{"compound": "dissociative electron capture by gaseous OsOF3 to give OsF3⁻ and atomic oxygen", "method": "B2GP-PLYP-D3(BJ)//ωB97X-D3(BJ)", "remark": "not checked against measurements", "thermochemical threshold energy at 0 K [eV]": 2.97}
{"compound": "gas-phase dissociative ionization e⁻ + AsH2(vinyl) → AsH2 + C2H3⁺ + 2 e⁻", "method": "CCSD(T)//ωB97X-D3(BJ)", "remark": "not checked against measurements", "thermochemical threshold energy at 0 K [eV]": 11.63}
{"compound": "the gas-phase dissociative ionization e⁻ + SeH(NEtMe) → SeH + NEtMe⁺ (rearranged) + 2 e⁻", "method": "B2GP-PLYP-D3(BJ)//ωB97X-D3(BJ)", "remark": "not checked against measurements", "thermochemical threshold energy at 0 K [eV]": 7.15}
{"compound": "the gas-phase dissociative electron attachment e⁻ + AsOCl2 → AsCl2⁻ + O", "method": "r2SCAN-D4//ωB97X-D3(BJ)", "remark": "not checked against measurements; a ground state's spin is unsure", "thermochemical threshold energy at 0 K [eV]": 1.89}